RPBE run on isolated Mo adatom on Co(0001) whose top layer contains Ta at a fraction of 1/4 (remark: the added element's arrangement is assumed) finished: adatom–surface-atom exchange energy = 0.606 eV
r2SCAN with HSE06 band edges run on YAG (Y3Al5O12), substitutional sodium on the aluminum site (NaAl), on the 16a site with 6 O neighbours at a mean 1.92 Å (remark: a further charge may be stable) finished: highest thermodynamically stable charge state = 0.00 e
DD-PBE0 on HSE06 geometries run on monoclinic HfZrO4 (space group Pc), substitutional copper on the hafnium site (CuHf), polar orthorhombic phase, Hf and Zr in alternate (001) planes, charge 0, spin 3/2, about C1 symmetry (remark: a lower, rearranged state exists) finished: total spin-up minus spin-down population of the Cu atoms = 1.00 electrons, total spin-up minus spin-down population of the Hf atoms = -0.01 electrons, total spin-up minus spin-down population of the O atoms = 2.02 electrons, total spin-up minus spin-down population of the Zr atoms = -0.01 electrons
PBE0-D3(BJ)//ωB97X-D3(BJ) run on the gas-phase dissociative ionization e⁻ + Sn(tBu)(NMe2) → Sn(NMe2)⁺ + tBu + 2 e⁻ (remark: not checked against measurements) finished: thermochemical threshold at 0 K = 8.11 eV
r²SCAN run on CuAu-ordered GaAlAs2, substitutional boron on the aluminum site (BAl), an ordered alloy finished: net atomic charge of B from Bader analysis, defect charge state 0 = 0.26 e
LAK + defect scattering theory run on YSi (space group Cmcm), off-center Cl on Si's site (remark: not checked against measurements) finished: Δρ_0,avg/c in the dilute limit = 39.5 μΩ cm per at.%
HSE06 on r2SCAN+rVV10 geometries run on polar orthorhombic (Pca21) ZrO2 with Gd on 6.25% of the cation sites and compensating vacancies on 1.56% of the O sites, stress-free, one quasi-random Zr30Gd2O63 cell, uniform polarization reversal with the polar and spacer layers swapping roles (remark: 4f levels left out) finished: calculated band gap E_g (at the transition state) = 5.44 eV
transition-state theory on r2SCAN+rVV10 (no better than guessing on published processes) run on clean Cu(111) vs. methylated amorphous SiO2 as a proxy for SiOCH, with Si-CH3 and OH densities of 2.8 and 1.4 nm⁻², initial uptake of bis(cyclopentadienyl)ruthenium after the inhibitor aniline (100 Pa; a full layer wherever it stays), precursor at 10 Pa (remark: this method missed its lab check on sticking probabilities; first steps on ideal surfaces, not a film's selectivity; one patch of a glass that a learned potential made; the slab may have a lower form; this approach missed its lab check on selectivity; uptake on Cu(111) is rough; uptake on SiOCH is rough) finished: log10 of the relative uptake rate on Cu(111) versus SiOCH at 150 °C = -15.3, log10 of the relative uptake rate on Cu(111) versus SiOCH at 250 °C = -13.2, log10 of the relative uptake rate on Cu(111) versus SiOCH at 350 °C = 11.1
r2SCAN+rVV10 run on Hf0.5Zr0.5O2 with the monoclinic P21/c structure and 12.5% cationic substitution by Ce, clamped to the polar phase's (111) plane at +2% biaxial strain, in its own lowest orientation, one quasi-random Hf14Zr14Ce4O64 cell finished: mean Born charge of cerium = 5.61 e, mean Born charge of hafnium = 5.26 e, mean Born charge of zirconium = 5.33 e, mean Born charge of oxygen = -2.67 e
r2SCAN on HSE06 geometries run on α-Al2O3 (space group R-3c), C on O's site next to N on O's site, charge 0, spin 1/2, about C1 symmetry, nucleus: Al with 5 O at 1.86 to 2.02 Å and 1 C at 1.94 Å, 1.94 Å from the atom with the most spin finished: ²⁷Al quadrupolar coupling constant = -12.9 MHz, integrated spin magnetization in the atom's Voronoi volume = 0.002 electrons
one-shot HSE06 on r2SCAN+rVV10 orbitals and geometries run on a free-standing (101) film of 8 cation layers cut from polar orthorhombic (Pca21) HfO2, polar axis c, with 3 H2O taken up on each face per 36 Å² cell (remark: not checked against measurements; it may have no barrier to the lower form; sensitive to the arrangement of H; only metastable; the k-mesh can miss a band edge) finished: ionization potential (IP) on the positive-polarization side = 4.25 eV, ionization energy (IE) at the face with negative polarization charge = 7.34 eV, electron affinity of the positive polar surface = 0.70 eV, electron affinity of the negative polar surface = 3.79 eV, calculated band gap E_g (counting any surface states) = 3.55 eV
transition-state theory on ωB97M-V//r2SCAN+rVV10 run on amorphous SiO2 surface bearing 4.1 OH groups per nm², (benzene)(1,3-cyclohexadiene)ruthenium adsorbed, 1.45 nm² cell, gas at 10 Pa (remark: not checked against measurements; one patch of a glass that a learned potential made; the slab has a lower form) finished: log10 of the equilibrium fractional coverage by the intact molecule at 250 °C, ignoring reactions = -3.8
LAK on r2SCAN geometries run on 3C-SiC (F-43m) with Ge on 6.25% of the C sites (3.0×10²¹ cm⁻³), periodic array of neutral dopants, at the undoped r2SCAN lattice, no spin-orbit coupling (remark: not checked against measurements) finished: shift of the valence band maximum on doping, referenced to the host atomic cores = 0.702 eV, Bloch character retained by the valence band edge = 55 %, projection of the VBM state onto Ge = 24 %
PBEsol run on AlN(10-10) slab with a single H adsorbed on every top-layer N and a single NH2 on every top-layer Al, band of the antisymmetric N-H stretch of weakly hydrogen-bonded NH2 bonded to Al (4 modes per cell) at the reacting site before the step N-H* + Hf(NMe2)4 → N-Hf(NMe2)3* + HNMe2, 0.9 nm² cell finished: mean length of the bonds involved in the stretch = 1.024 Å
r²SCAN run on Gd-doped rocksalt Al0.67Sc0.33N with 16.7% of the cation sites substituted, stress-free, one quasi-random Al24Sc16Gd8N48 cell (remark: the same calculation in r2SCAN+rVV10 missed its lab check) finished: energy difference from the wurtzite phase, E − E_wurtzite = 181.7 meV per formula unit
HSE06 run on polar orthorhombic ZrO2 (space group 29) with a cation-site Sn fraction of 6.25%, stress-free, one quasi-random Zr30Sn2O64 cell (remark: not checked against measurements) finished: bulk modulus K (VRH) = 179 GPa, shear modulus (Voigt–Reuss–Hill average) = 102 GPa